Calculated properties

RPBE//r²SCAN+rVV10 run on Si(111), with one H on each top Si atom, etch step (*Si)SiHF2 + H(g) → *Si• + SiH2F2(g) (H• breaking the last Si-Si back bond), 1.15 nm² cell (remark: not checked against measurements) finished: net reaction energy including product desorption, relative to the separated reactants = -1.38 eV, final-state energy before desorption, relative to the separated reactants = -1.26 eV, product desorption energy = -0.12 eV
RPBE//rev-vdW-DF2 run on bond-breaking step HCOOH* → COOH* + hydrogen adatom on ruthenium (0001) with a preadsorbed C₂H₅ density of 4.9 nm⁻², cell cross-section 1.02 nm^2 (remark: the layer has a lower arrangement that the search missed; the search may have missed a lower arrangement of the layer; the barrier may be far too high, as the top wasn't joined to the reactant; no saddle, as the path falls straight to the products) finished: maximum energy along the proposed path relative to the separately adsorbed products = 1.05 eV